Computed values

According to r²SCAN, CsHgFCl2(010) (P21/m, No. 11) (t_film = 6.7 Å) (remark: doubtful: the cells may differ in a second way, such as a distortion that only some of them made, so their differences needn't come from the stated change) has an ionization energy of 6.4 eV.

According to r²SCAN, Cs2CuAs (Cmcm, No. 63) has a ΔHf of -0.4 eV per atom.

According to r²SCAN, a (100)-oriented slab of CeCoGeH (t ≈ 10 Å, outermost Ce atoms replaced with Y) has an average DOS within approximately ±0.2 eV of the Fermi level of 0.542 states/eV per atom.

According to GGA-PBEsol, In2Se(001) (C2/m, No. 12) (t_film = 12.2 Å) has an ionization energy of 4.1 eV.